Calculated properties

1. Hf6MnIn2 in P-62m: r2SCAN density of states at the Fermi level with spin-orbit coupling 0.62 per eV per atom
2. La₁₄AlBi in P4/mmm, tetragonal: r2SCAN density of states at the Fermi level with spin-orbit coupling 0.92 per eV per atom
3. ZrIrGe in Pnma, orthorhombic: r2SCAN density of states at the Fermi level with spin-orbit coupling 0.58 per eV per atom
4. Sr3Ag2Sb4 in C2/m: r2SCAN+rVV10 density of states at the Fermi level with spin-orbit coupling 0.06 per eV per atom
5. La₂Au₃Al₄Sb in P4̄m2, tetragonal: r2SCAN density of states at the Fermi level with spin-orbit coupling 0.36 per eV per atom
6. Co3Sn5Sb in P2/m: r2SCAN density of states at the Fermi level with spin-orbit coupling 0.45 per eV per atom
7. Sr2InSbP in P21/m: r2SCAN+rVV10 density of states at the Fermi level with spin-orbit coupling 0.41 per eV per atom
8. Y8PTe3Se3 in R-3m: r2SCAN+rVV10 density of states at the Fermi level with spin-orbit coupling 0.34 per eV per atom
9. Fe₄RhIr₃ in Pmmm, orthorhombic: r2SCAN density of states at the Fermi level with spin-orbit coupling 0.26 per eV per atom, cohesive energy per atom with spin-orbit coupling (SOC) 5.55 eV per atom
10. TiAu₄In in Pmmm, orthorhombic: r2SCAN density of states at the Fermi level with spin-orbit coupling 0.45 per eV per atom
11. PaAsSe in I4/mmm, tetragonal: r2SCAN density of states at the Fermi level with spin-orbit coupling 0.76 per eV per atom
12. Y2Ni3CuSn4 in P-4m2: r2SCAN density of states at the Fermi level with spin-orbit coupling 0.41 per eV per atom